1. Cd2ZnTe3 (P3m1, no. 156), (11-20) slab, 9.2 Å thick film: DFT (PBE) calculated smallest direct gap 1.452 eV
2. TaP (P-6m2, no. 187): RPBE (remark: doubtful: it includes the strain energy of another functional's geometry) formation energy from the elements -0.9 eV per atom
3. InTe (R3m, no. 160), 2D slab, number of layers: 2: PBEsol+D3(BJ) EA 4.1 eV
4. ZrTiO4 (P2_1, no. 4): DFT (PBEsol) crystal density 5.321 g/cm3, mean nearest-neighbour distance 1.986 Å, lattice parameter along the a axis 4.956 Å, b-axis length 5.058 Å, lattice parameter c 5.124 Å, lattice parameter β (conventional cell) 99.27 deg; vs observed: ZrTiO4 (orthorhombic, Pbcn): density 5.15 g/cm³ (theoretical density from unit cell)
5. K2TiF6 (P-3m1, no. 164): DFT (PBE) calculated bandgap energy 5.0 eV
6. rock-salt LuBi (Fm-3m), (001) surface, 6.1 Å film: DFT (PBEsol) (remark: doubtful) D(E) averaged from about 0.2 eV below to about 0.2 eV above EF 0.119 states/eV per atom
7. LuAl3 (P6_3/mmc, no. 194), (0001) slab, 6.9 Å thick film: r2SCAN meta-GGA mean nearest-neighbour distance 2.794 Å, film thickness measured between the outermost atomic centers 4.621 Å, minimum distance between any two atoms 2.640 Å
8. Mg2CdZnS4 (R3m), neutral Mg vacancy (site 2 of 2), 32-atom cell: DFT (PBEsol) (remark: doubtful: the moment doesn't fit the electron count, so bands are partly filled on this k-mesh) calculated largest gap near EF 1.825 eV, calculated HOMO-LUMO energy gap ΔEHL 0.000 eV
9. GaScAl2O6 (R3): DFT (PBEsol) formation energy from the elements -2.9 eV per atom
10. Co3Pt5GeSi7 (Pm, no. 6): TPSS (remark: doubtful: it includes the strain energy of another functional's geometry) formation energy from the elements -0.6 eV per atom
11. Sr2FeH6 (Fm-3m, no. 225), neutral vacancy on the H sublattice (VH), simulation box of 36 atoms: DFT (PBEsol) M_tot per cell 1 Bohr magnetons, maximum atom-resolved spin moment 0.605 Bohr magnetons
12. Rb4Al3GaO8 (P-4m2, no. 115): DFT (PBE) (remark: doubtful: it includes the strain energy of another functional's geometry) formation energy from the elements -2.3 eV per atom
13. Pd (Fm-3m, no. 225): DFT (PBEsol) average band velocity magnitude at EF 2.955 10⁵ m/s
14. NbS2Cl2 (C2/m, no. 12), 2D slab, 1 layer thick: PBE+D3(BJ) formation energy from the elements -1.1 eV per atom
15. Al4PAs3 (Pmm2, no. 25), neutral As-on-Al antisite (AsAl) (next to 4 As), supercell size: 32 atoms, reference: pure elements: DFT (PBE) E_f 2.3 eV
16. SnGe (P63mc), Sb substituting for Ge, 1 in 18: DFT (PBEsol) (remark: doubtful) substitution energy E_sub 0.4 eV
17. CoNi4Al3Si2 (Amm2): BLYP (remark: doubtful: it includes the strain energy of another functional's geometry) formation energy from the elements -0.4 eV per atom
18. beta-ZnP2 (P21/c), (001) surface, 7.4 Å film: DFT (PBE) surface energy σ 0.7 J m⁻²
19. Ni2Ga3 (P-3m1, no. 164), (0001) slab, 14.8 Å thick film: DFT (PBEsol) D(E) averaged from about 0.2 eV below to about 0.2 eV above EF 0.287 states/eV per atom
20. In2GaN3 (Cmc2_1, no. 36), (100) slab, 15.6 Å thick film: DFT (PBEsol) E_vac − E_VBM 5.3 eV
21. ScTaFe3Pt3 (P-4m2, no. 115), neutral vacancy on the Fe sublattice (VFe) (next to 4 Fe, 4 Pt and 4 Ta), 32-atom simulation cell, -1% equibiaxial strain parallel to (001): DFT (PBE) mean radial shift ⟨Δr⟩ of the defect's first neighbours (negative if inward) -0.005 Å, greatest distance moved by any host atom 0.031 Å
22. Cr2MnO4 (I4_1/amd, no. 141), Al replacing Mn (AlMn), on 1 of 4 sublattice sites: DFT (PBEsol) lattice parameter along the a axis 5.858 Å, lattice parameter c 8.321 Å, mean dopant-site bond length (CN = 4) 1.823 Å, relative change in volume per atom -1.724 %
23. ZrO2 (P4_2/nmc, no. 137), (100) slab, 5.4 Å thick film: HSE06@PBE E_vac − E_VBM 5.9 eV
24. MgPb3 (P-6m2, no. 187), (11-20) slab, 3.5 Å thick film: optB88-vdW workfunction 3.7 eV